DFT results

Calculations on orthorhombic Fe1 Se1 (#67) (under biaxial strain of +1% in the (001) plane) with r2SCAN yield an average DOS within approximately ±0.4 eV of the Fermi level of 0.326 states/eV per atom and a maximum atom-resolved spin moment of 2.729 μ_B.

With LDA, we obtain for cubic spinel V2AlO4 (+6.75% shear deformation between [110] and [001]) an average DOS within approximately ±0.4 eV of the Fermi level of 0.607 states/eV per atom, an E(ε) − E(0) of 10.28 meV/atom and a τ of 5.222 GPa.

Calculations on Ti3C2Ge (P63/mmc) (+0.8% biaxial strain in the (0001) plane) with PBEsol (remark: doubtful: the average over energy may be far from the value at the Fermi level itself, and can even change the other way) yield an average DOS within approximately ±0.4 eV of the Fermi level of 0.310 states/eV per atom.

Calculations on tetragonal Bi6 Ga1 In5 (#115) with PBE+D3(BJ) (remark: doubtful) yield an average DOS within approximately ±0.4 eV of the Fermi level of 0.278 states/eV per atom.